tetragonal AgGaS2, temperature: 300 | DFT-HSE06 | lattice thermal conductivity along the c axis at room temperature (BTE, HSE06) 1.41 W m⁻¹ K⁻¹; vs experimental value: thermal conductivity 1.4 W/(m K) (along c, 293 K)
Li4TiO4 (space group Cmcm), temperature: 300 | DFT-HSE06 | lattice thermal conductivity along the c axis at room temperature (BTE, HSE06) 10.75 W m⁻¹ K⁻¹
CaV2O6 (space group C2/m), temperature: 300 | DFT-HSE06 | lattice thermal conductivity along the c axis at room temperature (BTE, HSE06) 3.10 W m⁻¹ K⁻¹
Cu2GaAlSe4 (space group I-4), temperature: 300 | DFT-HSE06 | lattice thermal conductivity along the c axis at room temperature (BTE, HSE06) 6.45 W m⁻¹ K⁻¹
Ca4Bi2O9 (space group P-3c1), temperature: 300 | DFT-HSE06 | lattice thermal conductivity along the c axis at room temperature (BTE, HSE06) 5.02 W m⁻¹ K⁻¹
rutile SnO2 (space group P42/mnm), temperature: 300 | DFT-HSE06 | lattice thermal conductivity along the c axis at room temperature (BTE, HSE06) 61.21 W m⁻¹ K⁻¹; vs experimental value: thermal conductivity 51.4 W/(m K) (tetragonal, single crystal, along c, 298 K, laser flash)
RuMo2Se4 (space group P-1), temperature: 300 | DFT-HSE06 | lattice thermal conductivity along the c axis at room temperature (BTE, HSE06) 9.11 W m⁻¹ K⁻¹
BaAl(BO3)F2 (space group P-62c), temperature: 300 | DFT-HSE06 | lattice thermal conductivity along the c axis at room temperature (BTE, HSE06) 1.73 W m⁻¹ K⁻¹
ScAlN2 (space group Pmc2_1), temperature: 300, grain: 1 | DFT-HSE06 | lattice thermal conductivity along the c axis at room temperature (BTE, HSE06) 58.35 W m⁻¹ K⁻¹
AgZnGaTe3 (space group C222_1), temperature: 300 | DFT-HSE06 | lattice thermal conductivity along the c axis at room temperature (BTE, HSE06) 3.48 W m⁻¹ K⁻¹
CdGaSbS (space group Pmn2_1), temperature: 300 | DFT-HSE06 | lattice thermal conductivity along the c axis at room temperature (BTE, HSE06) 9.04 W m⁻¹ K⁻¹
CaBi2O6 (space group P-31m), temperature: 300 | DFT-HSE06 | lattice thermal conductivity along the c axis at room temperature (BTE, HSE06) 3.41 W m⁻¹ K⁻¹
MgCd2O3 (space group Cmc2_1), temperature: 300 | DFT-HSE06 | lattice thermal conductivity along the c axis at room temperature (BTE, HSE06) 13.23 W m⁻¹ K⁻¹
Sc2MoO6 (space group P321), temperature: 300 | DFT-HSE06 | lattice thermal conductivity along the c axis at room temperature (BTE, HSE06) 2.76 W m⁻¹ K⁻¹
Mg6SeS5 (space group C2/m), temperature: 300 | DFT-HSE06 | lattice thermal conductivity along the c axis at room temperature (BTE, HSE06) 6.07 W m⁻¹ K⁻¹
CuIn2PS2 (space group I-4m2), temperature: 300 | DFT-HSE06 | lattice thermal conductivity along the c axis at room temperature (BTE, HSE06) 7.30 W m⁻¹ K⁻¹